Simulation summary

Crystal  Space group  System  Theory  Remark  Result
diamond-cubic Ge  Fd-3m  Br on Ge's site, charge +1  DFT (PBEsol)  rough, as its electronic state depends on the k-points  d_Br–Ge (4 nearest Ge) 2.76 angstrom
SiCl$_4$/α-Al$_2$O$_3$(0001) adsorption system, bare surface  -  non-dissociative adsorption, θ = 0.73 nm⁻²  HSE06-D3//r2SCAN+rVV10  not checked against measurements; at best metastable, as a reacted form is lower in r2SCAN+rVV10  ΔE$_{ads}$ (negative means binding) -0.90 eV
gas-phase ion-pair formation e⁻ + SnCl4(NHMe2) → SnCl3(NHMe2)⁺ + Cl⁻ + e⁻  -  -  PBE0-D3(BJ)//ωB97X-D3(BJ)  not checked against measurements  minimum energy thermochemically required for the reaction at 0 K 6.50 eV
Ti adatom on Cu(110)  -  -  DFT (PBEsol)  the same calculation in r2SCAN+rVV10 missed its lab check on metal adatoms; the adatom is metastable, as it's lower once it enters or rearranges the surface  adsorption energy referenced to the isolated gas-phase atom (negative if bound) -4.639 eV
interstitial C at the coincidence interface of Pnma NiSi(010) with Ta-terminated WC-type TaN(0001)  -  Γ = 1/1.42 atoms/nm², 5:19 interface supercell, twisted by 7.4°, TaN lattice strained 3.5% and -3%  DFT (PBEsol)  the same calculation in r2SCAN missed its lab check; an idealized interface, with no sites tried inside the TaN; the conductor would break within itself first  change in Griffith work of interfacial separation per solute atom (Rice-Wang, negative if embrittling), solute on the NiSi fracture surface 0.09 eV
hydroxylated monoclinic ZrO2(-111), with 4.5 bridging OH per nm²  -  reaction BuSH → SBu* + H* (by S-H scission; BuSH = butanethiol), 1.33 nm² cell, gas at 10 Pa  transition-state theory on optB88-vdW//r2SCAN+rVV10  r2SCAN+rVV10 missed its lab check on sticking probabilities; includes a rearrangement of the surface; the product can fall back, so it assumes a further step that takes 1 s  lg(r$_{net}$ / s⁻¹) per site, competing pathways excluded, T = 150 °C -0.4; lg(r$_{net}$ / s⁻¹) per site, competing pathways excluded, T = 250 °C -2.9; lg(r$_{net}$ / s⁻¹) per site, competing pathways excluded, T = 350 °C -4.7; lg(r$_{net}$ / s⁻¹) per site, competing pathways excluded, T = 450 °C -6.0
gaseous IrH  -  name: iridium monohydride  binary-encounter-Bethe (BEB) theory on Hartree-Fock orbitals with an ωB97M-V threshold  not checked against measurements; Hartree-Fock's electronic state may differ from DFT's  total electron-impact ionization cross section Q$_{ion}$(10 eV) 0.197 Å²; total electron-impact ionization cross section Q$_{ion}$(12 eV) 0.889 Å²; total electron-impact ionization cross section Q$_{ion}$(15 eV) 2.23 Å²; total electron-impact ionization cross section Q$_{ion}$(20 eV) 4.03 Å²; total electron-impact ionization cross section Q$_{ion}$(30 eV) 6.06 Å²; total electron-impact ionization cross section Q$_{ion}$(50 eV) 7.36 Å²
the gas-phase reaction P(NMe2)3 → P(NMe2)2 + NMe2  -  -  a collision-limit estimate on PBE0-D3(BJ)  not checked against measurements  upper limit of log10 k∞ (k∞ in s⁻¹) at 200 °C -9.3; upper limit of log10 k∞ (k∞ in s⁻¹) at 300 °C -4.1; upper limit of log10 k∞ (k∞ in s⁻¹) at 400 °C -0.4
the gas-phase dissociation InMe2(NMe2)⁻ → InMe(NMe2) + CH3⁻  -  -  ωB97M-V//ωB97X-D3(BJ)  not checked against measurements  E$_{diss}$ at 0 K 3.02 eV
a-InGaZnO$_4$ with 6.9 OH/nm²  -  reaction O-H* + O-Sn(NMe2)3* → (O)2Sn(NMe2)2* + HNMe2 (later ligand exchange; following O-H* + Sn(NMe2)4 → O-Sn(NMe2)3* + HNMe2; the grafted Sn is bonded to two O of the surface), 1.16 nm² surface cell  r2SCAN+rVV10  this method missed its lab check on barriers; one patch of a glass that a learned potential made  forward activation energy 0.85 eV
2H-tungsten(IV) sulfide  P6$_3$/mmc  Ti$_{\mathrm{i}}$  r2SCAN+rVV10  the spin is unsure; a lower state may be missing  unpaired electron number in the q = +2 state 2; unpaired electron number in the q = +1 state 3; unpaired electron number in the q = 0 state 4; local magnetic moment on the Ti atom in charge state +2, within its PAW sphere 1.50 μ_B; local magnetic moment on the Ti atom in charge state +1, within its PAW sphere 1.79 μ_B; local magnetic moment on the Ti atom in charge state 0, within its PAW sphere 1.81 μ_B
(110) ZnF$_2$  -  reaction Zn(C2H5)2* → Zn vacancy + Zn(C2H5)2(g) at a top Zn atom (originally bonded to 5 F), 1.65 nm² surface cell  HSE06-D3(BJ)//r2SCAN+rVV10  not checked against measurements; a state may be metastable  E$_{des}$ of the etch product 0.61 eV
non-crystalline In–Ga–Zn oxide with [In]:[Ga]:[Zn] = 3:1:2  -  H atom (of a hydroxyl; nearest O at 0.979 and 2.93 Å; its O has In at 2.14 Å (which has 6 O), In at 2.19 Å (6 O)) at interstitial H (charge -1; as a hydroxyl; nearest metals Zn at 2.2 Å, In at 2.4 Å, In at 2.6 Å, In at 2.7 Å and Ga at 3.0 Å)  DFT (r2SCAN)  such values missed their lab check, which had only other elements; a learned potential made the glass; metals trap two of the electrons, and in HSE06 such forms are almost never as stable as charge +1  ²H quadrupole coupling constant C_Q 0.257 MHz; quadrupolar asymmetry parameter η$_Q$ 0.08
elemental silicon  -  Sb$_{\mathrm{Si}}$–Zn$_{\mathrm{Si}}$ center, charge 0, spin 1/2, about Cs symmetry, nucleus: Si with 4 Si at 2.36 to 2.37 Å, 3.81 Å from the atom with the most spin, mean of 2 alike  PBEsol on HSE06 geometries  probably depends on the cell's size; the isotropic part lacks core polarization  isotropic HFCC of ²⁹Si -8.02 MHz; axial component b of the ²⁹Si hyperfine tensor (A∥ = a + 2b) -3.40 MHz
Si_C near the 4H-SiC(11$\bar{2}$0)/SiO$_2$ interface  -  6.8 Å inside the 4H-SiC as measured from interface 2, site with 4 bonds to Si  TASK  one site in one model; shallow levels aren't counted  q(E$_F$ = E$_{VBM}$), 4H-SiC 1 e; q at E$_F$ = E$_{CBM}$ (4H-SiC) 0.00 e
gaseous TiF3(OH)  -  name: trifluoro(hydroxo)titanium  ωB97M-V//ωB97X-D3(BJ)  -  energy change on structural relaxation of the cation after vertical ionization -1.03 eV; energy change of the anion on relaxation from the neutral geometry -0.97 eV
gas-phase reaction SrH2 → SrH + H  -  -  PBE0-D3(BJ)  -  R(Sr-H_LG) in the reactant, LG = leaving group 2.156 angstrom; overall Wiberg-Mayer bond order between the leaving ligand and the rest of the complex 0.50; compliance-based force constant of the bond that breaks 82 N/m; Q$_{Bader}$(L), L = leaving ligand, reactant geometry -0.75 e; vertical bond dissociation energy, electronic energy only 228 kJ mol⁻¹
hexagonal lanthanum sesquioxide  -  V$_{\mathrm{La}}$–V$_{\mathrm{O}}$ center, charge -2, spin 1/2, on the O site with 4 La at a mean 2.39 Å, about Cs symmetry, nucleus: La with 6 O at 2.31 to 2.83 Å, with the most spin  r2SCAN on HSE06 geometries  the isotropic part lacks core polarization  A$_{iso}$(¹³⁹La) 380 MHz; ¹³⁹La dipolar hyperfine term A$_{dip}$ (A∥ = A$_{iso}$ + 2A_dip) 7.84 MHz
the gas-phase dissociation Ru(CO)(PMe3)⁻ → Ru(PMe3)⁻ + CO  -  -  ωB97M-V//ωB97X-D3(BJ)  not checked against measurements; far from the other functionals; spin-contaminated  E$_{diss}$ at 0 K 2.05 eV
SiO$_2$-covered Si(001) (model #4)  -  O atom (bonded to 3 Si at 1.74 to 1.83 Å; 1.8 Å from the defect's centre; 6.1 Å into the amorphous SiO2 from the interface) at a Si dangling bond (backed by three O) (charge +1; 4.3 Å into the amorphous SiO2 from the interface) in a stack  r2SCAN ΔSCF on HSE06 geometries  atoms' shifts narrowly missed their lab check; one small model of the interface; a final state kept from drawing electrons into an empty level  O 1s core-level shift (CLS) referenced to the same atom in the defect-free cell 2.90 eV
fluorine adatom on the (321) surface of molybdenum  -  -  RPBE//rev-vdW-DF2  the same calculation in rev-vdW-DF2 missed its lab check on binding energies  Gibbs free energy change on adsorption (harmonic) at 200 °C and 10 Pa -4.34 eV; Gibbs free energy change on adsorption (harmonic) at 300 °C and 10 Pa -4.13 eV; Gibbs free energy change on adsorption (harmonic) at 400 °C and 10 Pa -3.92 eV
aqueous oxidation of the Si-Si bond of SiH2(OH)-Si(SiH3)2GeH3 (a cluster model of SiGe) by peracetic acid  -  3 additional explicit water molecules, 1 M etchant, stepwise oxidation  LC-ωPBE-D3(BJ)/SMD//B3LYP-D4  this method missed its lab check; the change with temperature is unreliable  log10 of the pseudo-first-order Eyring rate constant per bond in s⁻¹ at 80 °C and 1 mol/L etchant -3.2
cubic rocksalt (B1) Al$_{0.75}$Sc$_{0.25}$N with 8.33% yttrium substitution on the cation sublattice  -  zero stress, one Al$_{32}$Sc$_{12}$Y$_4$N$_{48}$ special quasirandom structure (SQS)  r2SCAN+rVV10  -  effective number of nearest neighbors of Al 5.7; d$_{mean}$(Al), bond length 2.076 angstrom; effective number of nearest neighbors of Sc 5.8; d$_{mean}$(Sc), bond length 2.174 angstrom; effective number of nearest neighbors of Y 5.9; d$_{mean}$(Y), bond length 2.257 angstrom
coincidence interface of Cu(111) with O-terminated α-Al2O3(0001)  -  commensurate 13:4 interface supercell, rotated 13.9°, Al$_2$O$_3$ strained -4.2%/-4.2%  r2SCAN+rVV10  the same calculation in r2SCAN missed its lab check; an idealized interface; the partner is strained, as a thick film wouldn't be; the bare oxygen-rich face may have a lower form  adhesion energy 5.41 J/m^2; work of separation for cleavage at the interface, each surface retaining its interfacial atoms 5.98 J/m^2